Computed values

N5Ti3Zr2 in I4/mmm, tetragonal
functional: r2SCAN
cell length a: 3.121 Å
cell length c: 21.93 Å

RuNiAl2 in P4/mmm, (110) surface, 6.3 Å film
functional: PBE
work function Φ: 4.77 eV

hafnium disulfide (HfS2), nanosheet
functional: PBE
E_vac − E_VBM: 6.50 eV

Cu2GaSr(11-20) in R-3m, rhombohedral, 6.4 Å film
functional: PET-OMat-S (machine-learned potential)
surface energy γ: 0.85 J m-2

Co2HfSi(110) in P4/mmm, tetragonal, 5.9 Å film
functional: PET-OMat-S (machine-learned potential)
surface energy γ: 1.42 J m-2

AlGa3P4 in P-43m, cubic
functional: optB88-vdW
average volume per atom: 21.0 Å³/atom

C15 ZrMo2 in Fd-3m, Ta substituting for Zr, 1 in 8
functional: PET-OMat-S (machine-learned potential)
ΔE_sub: 0.44 eV

As2S3Y4 in P-6m2, hexagonal
functional: PBEsol
cell length a: 8.165 Å
cell length c: 3.841 Å